DFT results

crystal	case	functional	remark	result
chlorinated α-Al2O3(0001), with 5.1 terminal Cl and 5.1 bridging OH per nm²	etch step *AlCl + *OH + HF(g) + HF(g) → *AlCl-F + HF(g) + H2O(g) (HF turning OH into H2O, with a second HF as the proton's relay), 1.37 nm² cell	RPBE//r²SCAN+rVV10	not checked against measurements	total adsorption energy of the two co-adsorbed reactants (negative for exothermic adsorption) -0.07 eV; relative energy of the separated products (separated reactants = 0) -0.34 eV
Ge(111), with one H on each top Ge atom	etch step (*Ge)3GeH + HF(g) + H2O(g) → (*Ge)2GeHF + *GeH + H2O(g) (HF breaking the Ge-Ge back bond, with H2O as the proton's relay), 1.25 nm² cell	HSE06-D3(BJ)//r²SCAN+rVV10 with a ωB97M-V cluster correction	not checked against measurements	total adsorption energy of the two co-adsorbed reactants (negative for exothermic adsorption) -0.62 eV; relative energy of the separated products (separated reactants = 0) 0.60 eV; ΔE (separated reactants → adsorbed products) 0.32 eV; desorption energy E_des of the volatile product 0.27 eV